rhombohedral Cd6HgS6Se in R3m, neutral vacancy on the sulfur sublattice (site 2 of 6), 42-atom cell, chemical potentials of the pure elements / MACE-MPA-0 (machine-learned potential) / formation energy: 2.67 eV
SrCu2Al3 in Cmcm, neutral Cu interstitial, 24-atom cell, from the pure elements / optPBE-vdW (remark: doubtful: it includes the strain energy of another functional's geometry) / formation energy: 1.53 eV
rhombohedral K3InCl6 in R-3, neutral interstitial copper, 30-atom cell, chemical potentials of the pure elements / HSE06 (remark: doubtful: it includes the strain energy of another functional's geometry) / formation energy: 1.58 eV
monoclinic MgAu2O4 in C2/c, neutral vacancy on the gold sublattice, 28-atom cell, chemical potentials of the pure elements / SevenNet-l3i5+D3(BJ) (machine-learned potential) / formation energy: 2.63 eV
Mg2VRh5B2 in P4/mbm, neutral Mg vacancy, 40-atom cell, from the pure elements / PBEsol / formation energy: 2.90 eV
hexagonal La5Pb3Se in P63/mcm, neutral selenium self-interstitial, 36-atom cell, chemical potentials of the pure elements / PET-OMAD-S (machine-learned potential) / formation energy: -1.93 eV
Mn6Co5Pt in Immm, neutral Co vacancy (site 2 of 3), 24-atom cell, from the pure elements / PBEsol / formation energy: 1.86 eV
tetragonal NbPd12Sn3 in P4/mmm, neutral vacancy on the palladium sublattice (site 4 of 5), 32-atom cell, chemical potentials of the pure elements / rSCAN (remark: doubtful: it includes the strain energy of another functional's geometry) / formation energy: 1.86 eV